crystal & case & theory & remark & result \\
\hline
gaseous AlHCl2 & at 10 Pa with 100 Pa N$_2$ as the bath gas & unimolecular rate theory on PBE0-D3(BJ) & the same calculation in ωB97M-V missed its lab check on main-group rates & common logarithm of the total one-step unimolecular decomposition rate constant, in s⁻¹, at 100 °C -25.6; common logarithm of the total one-step unimolecular decomposition rate constant, in s⁻¹, at 200 °C -17.8; common logarithm of the total one-step unimolecular decomposition rate constant, in s⁻¹, at 300 °C -12.7; common logarithm of the total one-step unimolecular decomposition rate constant, in s⁻¹, at 400 °C -9.2; thermal decomposition temperature, defined by k = 0.01 s⁻¹ for total one-step unimolecular decomposition 795 °C \\
amorphous InGaZnO4 (cooled at 3 K/ps) & Zn atom (bonded to 4 O; 3.51 Å from the defect) at an O vacancy holding one H (charge +1; as H on metal; the missing O was bonded to 1 Ga and 3 Zn; nearest metals Ga at 1.8 Å, Zn at 1.9 Å, Zn at 2.9 Å, Zn at 3.1 Å and Ga at 3.3 Å) & HSE06 on r²SCAN geometries & such values missed their lab check; a learned potential made the glass; includes a lasting rearrangement of the glass; the sign means little, as η is near 1 & electric quadrupole interaction constant C_Q(⁶⁷Zn) 17.1 MHz \\
the reaction Ru(acac)3* → Ru(acac)2* + acac* on Ru(0001) precovered with 0.6 acac per nm² & 1.59 nm² cell, acac: acetylacetonate & rev-vdW-DF2 & this method missed its lab check on clean surfaces' barriers; the barrier may be too high, as the path starts above the reactants' lowest state; DFT didn't follow the whole path & activation barrier relative to the adsorbed reactant 1.13 eV \\
vacancy-compensated antipolar Pbca-ZrO$_2$ (6.25 cation% La, 6.25 cation% Ga, 3.12% of O sites vacant) & fully relaxed, single Zr$_{28}$La$_2$Ga$_2$O$_{62}$ SQS & DFT (LDA) & not checked against measurements & shortest pseudocubic lattice parameter 5.034 Å; median of the three pseudocubic lattice parameters 5.079 Å; maximum pseudocubic lattice parameter 5.173 Å \\